{"compound": "wurtzite GaN", "system": "potassium incorporated on the gallium sublattice, charge 0, spin 1, about Cs symmetry, nucleus: Ga with 4 N at 1.94 to 2.00 Å, 4.95 Å from the atom with the most spin", "method": "HSE06 hybrid DFT", "remark": "the isotropic part lacks core polarization", "principal value of A(⁶⁹Ga) closest to zero [MHz]": -3.27, "⁶⁹Ga A-tensor eigenvalue of intermediate magnitude [MHz]": -3.72, "largest-magnitude principal value of the ⁶⁹Ga hyperfine tensor [MHz]": -3.77}